Calculations on GeSiC (#119) with LDA (remark: doubtful: it includes the strain energy of another functional's geometry) yield a formation enthalpy of 0.37 eV per atom.